DFT results

Q: What does DFT-HSE06 give for Cs3Sn2Br9 (P-3m1)?
A: The theoretical minimum direct energy gap is 1.14 eV.